crystal & symmetry & system & functional & remark & binding energy E$_{b}$ in the most energetically favorable arrangement identified (positive values indicate attraction) [eV] \\
\hline
Al & Fm-3m & Cu-O pair (Cu on Al's site and interstitial O), 108-site supercell & PBEsol on rescaled r2SCAN geometries & not checked against measurements; takes r2SCAN's k-mesh correction, which is too large for this functional; may not be converged with the k-mesh & 0.039 \\